DFT results

formula, space group, method, energy of formation [eV per atom], experiment
Zr2Tl2Pb5C, P-3m1, r²SCAN, -0.24, -
ScCl3, Immm, r²SCAN, -2.39, "ScCl3 (R-3): formation enthalpy = -220.7 kcal/mol (298 K, solution calorimetry)"
BaOs4Bi12, Im-3, r²SCAN, 0.12, -
LiZr3P4, I4/mmm, PBEsol, -1.19, -
YSeI, Pmmn, r2SCAN+rVV10, -1.95, -
AgBiCu2Te4, I-42m, r²SCAN, -0.08, -
LaMgSiB3, P4/mmm, r²SCAN, -0.57, -
BiPoI, R-3m, r2SCAN+rVV10, -0.35, -
Ca3ZrN4, I4/mmm, r2SCAN+rVV10, -1.13, -
Na2ZnCl4, Pnma, r2SCAN+rVV10, -1.85, -
Ba2AgO, Cmme, r2SCAN+rVV10, -1.41, -
LuMoC2, Pnma, r²SCAN, -0.40, -
ullmannite-type PdSbS, P213, r²SCAN, -0.45, -
Ti3Si, P63/mmc, r²SCAN, -0.48, -
CaMnPtGe2, P4/nmm, r²SCAN, -0.67, -
TlNbOF4, Pmna, r2SCAN+rVV10, -2.97, -
PtAu, R-3m, r²SCAN, 0.02, -
Rb2CaHfO4, P2/c, r²SCAN, -2.81, -
AcBO3, R3m, r2SCAN+rVV10, -3.35, -
Mg2InS2Br3, C2/m, r²SCAN, -1.38, -
Cd2SnO4, Pbam, r²SCAN, -1.55, -
Ca2BN2(N3), R-3m, r²SCAN, -0.85, -
Ti2ReTc5, R-3m, r²SCAN, -0.30, -
NaVWO6, P-1, r²SCAN, -2.42, -